GGA-PBEsol run on cubic Te (Pm3̄m), P = 6 GPa finished: cell length a = 3.064 Å, density = 7.369 g/cm3, average nearest-neighbor distance ⟨d_NN⟩ = 3.063 Å, shortest bond length from Te to its first coordination sphere = 3.063 Å, longest Te–neighbour distance in the first coordination sphere = 3.064 Å, (V − V_0)/V_0 = -8.002 %; vs lab value: Te (hexagonal-rhombohedral, P3121) at ambient pressure: density = 6.25 g/cm³
HSE run on trigonal TiSnPtS₆ (P3̄1c) finished: calculated E_gap = 1.5 eV
GGA-PBEsol run on tetragonal Cs₂CuAuI₆ (I4/mmm) finished: bulk elastic modulus = 14 GPa
LDA (VWN) run on tetragonal Sc₅CoGa₄ (P4/mmm), -2% (001) biaxial strain finished: net spin moment = 0.1 μB/atom